r2SCAN run on Nb5H4 (I4/m) finished: spectral reflectance R(λ) at 450 nm = 50 %, spectral reflectance R(λ) at 550 nm = 53 %, spectral reflectance R(λ) at 633 nm = 55 %, spectral reflectance R(λ) at 650 nm = 55 %
r2SCAN run on Ag6Y2Ca (P6/mmm) finished: average Bader volume per Ca atom = 14.5 Å^3, average Bader volume per Y atom = 17.1 Å^3, average Bader volume per Ag atom = 25.5 Å^3